Calculated properties

clean (100) face of TiN versus amorphous Si3N4 carrying 4.3 NH2 and 4.3 NH groups per square nanometer, initial uptake of RuO4 after the inhibitor 1,3-dimethylimidazol-2-ylidene (100 Pa; a layer with a one-molecule gap in each cell wherever it stays), precursor pressure of 10 Pa by transition-state theory on optB88-vdW//r2SCAN+rVV10 (no better than guessing on published processes) (remark: r2SCAN+rVV10 missed its lab check on sticking probabilities; first steps on ideal surfaces, not a film's selectivity; one patch of a glass that a learned potential made; the limits are for a further step that takes 1 s or no time; the slab has a lower form; this approach missed its lab check on selectivity; uptake on TiN(100) may be too high) → lower limit of log10 of the uptake rate on TiN(100) over that on Si3N4 at 350 °C 6.7, upper limit of log10 of the uptake rate on TiN(100) over that on Si3N4 at 350 °C 8.4